{"compound": "Cu2GaAlS4", "space_group": "I-4", "method": "r2SCAN+rVV10", "density [g/cm³]": 4.00, "energy above competing phases [meV/atom]": 1, "cohesive energy [eV/atom]": 4.26}
{"compound": "Bi₈Te₃", "space_group": "R3̄m", "method": "rev-vdW-DF2", "density [g/cm³]": 8.79, "energy above competing phases [meV/atom]": 9, "states at Fermi level [per eV per atom]": 0.07}
{"compound": "Ni3GeS", "space_group": "Pnma", "method": "r2SCAN+rVV10", "density [g/cm³]": 7.28, "energy above competing phases [meV/atom]": 171, "cohesive energy [eV/atom]": 4.57, "states at Fermi level [per eV per atom]": 0.71}
{"compound": "tribarium tungstate", "space_group": "Fm3̄m", "method": "r²SCAN", "density [g/cm³]": 6.62, "energy above competing phases [meV/atom]": 106, "cohesive energy [eV/atom]": 5.95}